DFT results

Within G0W0 with the Bethe-Salpeter equation (from r²SCAN), KMgAlF6 (space group F-43m) is found to have a computed optical gap by G0W0 and the Bethe-Salpeter equation of 11.23 eV, an energy of the lowest direct exciton by G0W0 and the Bethe-Salpeter equation of 11.23 eV and a computed binding energy of the exciton that the optical gap counts of 1.61 eV.

Within G0W0 with the Wannier-Mott model (from r²SCAN), ZnNH (zinc imide) (space group #31) (remark: with the binding by the Wannier-Mott model) is found to have a computed optical gap by G0W0 and the Bethe-Salpeter equation of 2.11 eV.